At the PBEsol0 level, cubic AuNa4Cl3 (Pm-3m, #221) shows a computed smallest direct gap of 4.827 eV.